Computed values

1. SnF4(001) slab, reaction Sn* + CO(g) → Sn(CO)* at a top Sn atom (originally bonded to 6 F), surface unit cell of 1.65 nm²: rev-vdW-DF2//r²SCAN+rVV10 (remark: not checked against measurements; a state may be metastable) reaction energy of the ligand's uptake 0.01 eV